Computed values

ZrVSe4 [P2/m]
functional: DFT (r2SCAN)
electronic density of states near the Fermi level (within about 0.4 eV): 0.433 states/eV per atom
spin polarisation of the electronic states near the Fermi level: 70.04 %
highest spin magnetic moment among all atomic sites: 1.455 μ_B

NbAuAl [P63/mmc, #194]
functional: DFT (PBEsol)
stiffness matrix element C33: 239.5 GPa
stiffness matrix element C44: 82.63 GPa
Poisson's ratio (Voigt–Reuss–Hill average): 0.303
polycrystalline longitudinal elastic wave velocity v_l: 5.088 km s⁻¹
transverse elastic wave velocity in the polycrystal: 2.702 km s⁻¹
Debye temperature derived from elastic moduli: 353.9 K